Simulation summary

The nitrogen interstitial in RuO2 (P42/mnm) (most stable site, N takes a site of O and pushes that atom out, N next to 1 O, host O displaced off the lattice sites) was studied in r²SCAN (remark: run without spin, though r2SCAN would give the crystal moments), where its nearest N–O separation equals 1.30 Å and its off-centre distance of nitrogen from the closest ideal oxygen site (vacated) equals 0.33 Å.